Calculated properties

DFT-PBEsol gives Bi2GaS4I (space group C2/m, No. 12) (in the unit cell of Bi2InS4I) a direction-averaged hole mass mh (harmonic mean) of 0.816 m_e. DFT (r2SCAN) gives Ca2Cu2ZnO2S2 (space group I4/mmm, No. 139) ((100)-plane biaxial strain: +1.5%) a direction-averaged hole mass mh (harmonic mean) of 0.710 m_e, an energy difference ΔE with respect to the unstrained lattice of 3.062 meV atom⁻¹ and an avg. in-plane stress (+ = tension) of 2.330 GPa. HSE06+D3 predicts that RuN3O3Br (space group P63mc) (on the lattice of FeN3O3Br) (remark: doubtful) has a direction-averaged hole mass mh (harmonic mean) of 2.266 m_e. HSE06+D3(BJ) gives C4H10N2O4 (space group Pccn, No. 56) ((010)-plane biaxial strain: -1%) (remark: doubtful) a direction-averaged hole mass mh (harmonic mean) of 3.185 m_e. When unstrained ZnS (phase not stated) is measured, the hole mass is 0.57 m_e (average weighted mass). DFT-PBEsol gives 15R-ZnS (space group R3m) (+0.75% uniaxial strain along [0001]) a direction-averaged hole mass mh (harmonic mean) of 0.425 m_e, an energy difference ΔE with respect to the unstrained lattice of 0.351 meV atom⁻¹ and an applied uniaxial stress (σ > 0 for tension) of 0.941 GPa. rVV10 gives CH7P7O4 (space group Pc, No. 7) (+2% biaxial strain in (100), no Poisson relaxation) (remark: doubtful) a direction-averaged hole mass mh (harmonic mean) of 1.133 m_e. r²SCAN+D3(BJ) gives S (space group P3221) a direction-averaged hole mass mh (harmonic mean) of 1.452 m_e. DFT (LDA) gives InGa3Al2N6 (space group C222, No. 21) a direction-averaged hole mass mh (harmonic mean) of 0.449 m_e. DFT-PBEsol predicts that Cs2MnF2Cl4 (space group I4/mmm) (remark: doubtful) has a direction-averaged hole mass mh (harmonic mean) of 1.408 m_e. DFT (LDA) predicts that BiAlB2O6 (space group C2, No. 5) ([100], [010] shear strain component = +1.12%) (remark: doubtful) has a direction-averaged hole mass mh (harmonic mean) of 1.924 m_e. HLE17 gives Pb2CN2Cl2 (space group C2/m, No. 12) a direction-averaged hole mass mh (harmonic mean) of 0.735 m_e. MS-PBEl gives Si2H2Cl4 (space group P2_1/c, No. 14) (remark: doubtful) a direction-averaged hole mass mh (harmonic mean) of 6.602 m_e. rev-vdW-DF2 predicts that In3GaSe4 (space group P3m1, No. 156) (under uniaxial strain of -2.4% in the [11-20] direction) (remark: doubtful: the gap is so narrow that the bands may be inverted) has a direction-averaged hole mass mh (harmonic mean) of 0.103 m_e. r²SCAN+SOC gives Pb2ZrO2Se2 (space group I4/mmm, No. 139) a direction-averaged hole mass mh (harmonic mean) of 0.252 m_e. MGGAC predicts that Nb2MoO8 (space group Cmm2, No. 35) (+3% biaxial strain in (001), no Poisson relaxation) has a direction-averaged hole mass mh (harmonic mean) of 2.534 m_e. DFT (LDA) predicts that boron nitride (space group Fmm2, No. 42) ([100], [010] shear strain component = +3%) has a direction-averaged hole mass mh (harmonic mean) of 0.896 m_e, an energy difference ΔE with respect to the unstrained lattice of 0.342 meV atom⁻¹ and a shear stress component of 0.421 GPa.